According to r2SCAN+rVV10, atomic N adsorbed on α-cristobalite SiO2(101) with 4.9 Cl per nm² (0.61/nm² coverage) (remark: at best metastable, as a reacted form is lower in r2SCAN+rVV10) has a net Bader charge on the adsorbate of -0.01 e, a vacuum level shift on adsorption of -0.01 eV and a magnitude of the adsorbate's Hirshfeld spin moment of 2.88 μB.

At the rev-vdW-DF2 level, CH2CH2OH adsorbed on Ru(0001) precovered with 2.9 tmm per nm² (1.02 nm² cell, tmm: trimethylenemethane) shows a net Bader charge on the adsorbate of -0.29 e, a work function change on adsorption of -0.27 eV and a highest harmonic wavenumber of the adsorbate of 3462 cm-1.

According to rev-vdW-DF2, AlCl3 on Al-terminated Al3Ti(110) with 15.0 F atoms per nm² preadsorbed (surface cell area 1.4 nm²) (remark: the surface itself rearranges; the layer rearranges into a lower form than its reference; an adsorbed state may be short-lived; may include a further rebuilding of the surface) has a net Bader charge on the adsorbate of 0.02 e, a work function change on adsorption of 1.17 eV and a highest harmonic wavenumber of the adsorbate of 554 cm-1.

At the rev-vdW-DF2 level, Si3H8 at the Si-terminated (111) surface of CoSi2 precovered by 1.3 iPr-amd per nm² (1.49 nm² cell, iPr-amd: N,N'-diisopropylacetamidinate) shows a net Bader charge on the adsorbate of 0.01 e, a work function change on adsorption of 0.13 eV and a highest harmonic wavenumber of the adsorbate of 2160 cm-1.